Simulation summary

Compound; Symmetry; System; Theory; Remark; Result
bare GaN (10-10) substrate; -; "surface Ga atom (bonded to 4 N, and to Mo of the adsorbate; 1.2 Å below the adsorbate-free surface's top heavy atom) beside the adsorbed product of the step MoO2Cl2 → MoO2Cl* + Cl*, surface coverage 1.01 nm⁻²"; HSE06 ΔSCF on r2SCAN+rVV10 geometries; "its lab check passed, but had no case like this; the product may have lower forms"; EB(Ga 2p3/2) − EB(substrate Ga 2p3/2) 0.57 eV
alpha-GeSe; Pnma; In atom occupying a Ge lattice site (In_Ge); DD-RSH-CAM; -; "r_min(In–Se), charge state q = +1 2.68 angstrom; In off-site displacement, q = +1 0.50 angstrom; r_min(In–Se), charge state q = 0 2.73 angstrom; In off-site displacement, q = 0 0.31 angstrom; r_min(In–Se), charge state q = -1 2.84 angstrom; In off-site displacement, q = -1 0.38 angstrom"
amorphous InGaO_x (In/Ga = 1/1); -; "O atom (bonded to 2 In and 1 Ga; 3.09 Å from the defect) at an O vacancy holding one H (charge -1; as H on metal; the missing O was bonded to 2 In and 1 Ga; nearest metals Ga at 1.7 Å, In at 2.3 Å, In at 2.4 Å, Ga at 3.1 Å and In at 3.2 Å)"; HSE06 on r2SCAN geometries; "such values missed their lab check; a learned potential made the glass; metals trap two of the electrons, and in HSE06 such forms are almost never as stable as charge +1"; ¹⁷O QCC (C_Q) 5.25 MHz
the product complex of the gas-phase reaction Hf(CH3O)3Cp + Si(OH)2(OSiH3)2 → Hf(OSi(OH)(OSiH3)2)(CH3O)2Cp + CH3OH; -; "singlet; second reactant: a molecular model of a geminal silanol; surface modeled: silica"; ωB97X-D3(BJ); -; "d(Hf–O) for the bond broken by the reaction 2.39 angstrom; Mayer bond order (MBO) of the Hf–O bond cleaved during the reaction 0.36; d(H–O) for the bond broken by the reaction 3.33 angstrom; Mayer bond order (MBO) of the H–O bond cleaved during the reaction 0.00; Hf-O internuclear distance for the bond formed in going from reactants to products 2.00 angstrom; MBO of the Hf–O bond that forms in the reaction 0.84"